DFT results

B2 uranium monoarsenide | r²SCAN (remark: doubtful; without LO-TO splitting) | highest-frequency Γ mode without LO–TO splitting 126 cm^-1
Zr3GeP in #63 | PBEsol (remark: without LO-TO splitting) | highest-frequency Γ mode without LO–TO splitting 482 cm^-1
LaRhH6 in #166 | MACE-MPA-0 (machine-learned potential) (remark: without LO-TO splitting) | highest-frequency Γ mode without LO–TO splitting 1885 cm^-1
Ni2AgCu5 in #12 | EAM (force field) (remark: without LO-TO splitting) | highest-frequency Γ mode without LO–TO splitting 271 cm^-1
Fe7Ni2 in #164 | PBEsol (remark: without LO-TO splitting) | highest-frequency Γ mode without LO–TO splitting 277 cm^-1
GdCoC2 in Cc | SevenNet-l3i5 (machine-learned potential) (remark: without LO-TO splitting) | highest-frequency Γ mode without LO–TO splitting 1305 cm^-1
CdIr2Ga2 in P4/mbm | PET-MAD-S 1.6 (machine-learned potential) (remark: without LO-TO splitting) | highest-frequency Γ mode without LO–TO splitting 266 cm^-1
HfNi6Sb in #123 | SevenNet-l3i5 (machine-learned potential) (remark: without LO-TO splitting) | highest-frequency Γ mode without LO–TO splitting 243 cm^-1
Cu2Pb3Se3Te2 in #166 | PET-OMat-S (machine-learned potential) (remark: without LO-TO splitting) | highest-frequency Γ mode without LO–TO splitting 145 cm^-1
Mg2ScSbO6 in R3 | PBEsol (remark: without LO-TO splitting) | highest-frequency Γ mode without LO–TO splitting 704 cm^-1
HfTa2Cu3Zn6 in #35 | PBEsol (remark: without LO-TO splitting) | highest-frequency Γ mode without LO–TO splitting 214 cm^-1
MgPd6Al in #123 | HSE06 (remark: without LO-TO splitting) | highest-frequency Γ mode without LO–TO splitting 246 cm^-1